When acetic acid adsorbed on hydroxylated monoclinic HfO2(-111), with 2.3 terminal OH and 2.3 bridging OH per nm² (coverage 0.76 per nm², reacted: split into C2H3O2 (on Hf) and H (on O), 1 O-H bond opened) is calculated with rev-vdW-DF2//r2SCAN+rVV10 (remark: not checked against measurements; other products may be lower), the reactive adsorption energy relative to the gas-phase molecule (negative = exothermic) is -2.20 eV.
When Cl2 on an otherwise clean W(110) surface (coverage 0.88 per nm², reacted: split into 2 × Cl (on W), 1 Cl-Cl bond opened) is calculated with rev-vdW-DF2 (remark: the same calculation in r2SCAN+rVV10 missed its lab check), the reactive adsorption energy relative to the gas-phase molecule (negative = exothermic) is -5.70 eV.
When Cl2 on CH3-passivated amorphous SiO2 with 4.1 Si-bound CH3 groups per square nanometre (coverage 0.69 per nm², reacted: split into CH3Cl (with CH3 from the surface, unbound) and Cl (on Si), 1 Cl-Cl bond opened) is calculated with r2SCAN+rVV10 (remark: not checked against measurements; one small patch, and a learned potential made the glass; other products may be lower), the reactive adsorption energy relative to the gas-phase molecule (negative = exothermic) is -3.62 eV.
We ran r2SCAN+rVV10 on CF2 on Si(100)-(2×1) with each dimer atom capped by a single F (coverage 0.85 per nm², reacted: its C on 2 Si, inserted into a surface bond, and in the surface 1 Si-Si bond opened) (remark: not checked against measurements; other products may be lower) and found that its reactive adsorption energy relative to the gas-phase molecule (negative = exothermic) is -2.66 eV.
When CH2 precursor or reactant on a fluorinated α-Al2O3(0001) surface with 15.3 bridging fluorine atoms per nm² (coverage 0.73 per nm², reacted: CH2F (with F from the surface, on Al)) is calculated with r2SCAN+rVV10 (remark: not checked against measurements; other products may be lower), the reactive adsorption energy relative to the gas-phase molecule (negative = exothermic) is -0.34 eV.
We ran rev-vdW-DF2//r2SCAN+rVV10 on Hf(NEtMe)4 adsorbed on β-Si3N4(0001) with 6.0 OH and 6.0 NH per nm² (coverage 0.67 per nm², reacted: HfC12H33N4 (with H from the surface, on O)) (remark: not checked against measurements; the surface is metastable, as it has a lower form; other products may be lower) and found that its reactive adsorption energy relative to the gas-phase molecule (negative = exothermic) is -1.74 eV.
When Cl2/freestanding 1L-MoS2 with V_S in the top S plane at a concentration of 1 per 16 sites of that plane (coverage 0.72 per nm², reacted: split into Cl (unbound) and Cl (on Mo), 1 Cl-Cl bond opened) is calculated with HSE06-D3//r2SCAN+rVV10 (remark: not checked against measurements; other products may be lower), the reactive adsorption energy relative to the gas-phase molecule (negative = exothermic) is -2.52 eV.
When AsH3 adsorbed on bare Ge(100), with buckled dimers (p(2×2)) (coverage 0.78 per nm², reacted: split into AsH2 (on Ge) and H (on Ge), 1 As-H bond opened) is calculated with HSE06-D3//r2SCAN+rVV10 (remark: the same calculation in r2SCAN+rVV10 missed its lab check; other products may be lower), the reactive adsorption energy relative to the gas-phase molecule (negative = exothermic) is -1.62 eV.